Simulation summary

At the r²SCAN level, Ca₂BiSbO₆ in No. 148 shows an electron effective mass of 0.60 m_e.